Computed values

When CsGeI2Br (Fmmm) is calculated with LDA (remark: doubtful: it includes the strain energy of another functional's geometry), the energy relative to the Pmmm ordering is 13.46 meV atom⁻¹.